{"formula": "amorphous InGaZnO4 cooled from the melt at 3 K/ps", "case": "O atom (bonded to 1 In and 2 Ga; 3.06 Å from the defect) at an O vacancy (charge +2; the missing O was bonded to 3 In and 1 Zn; nearest metals In at 2.2 Å, In at 2.3 Å, In at 2.6 Å, Zn at 2.7 Å and Ga at 3.1 Å)", "xc": "HSE06 on r2SCAN geometries", "remark": "such values missed their lab check; a learned potential made the glass", "quadrupole coupling C_Q of ¹⁷O [MHz]": 6.03}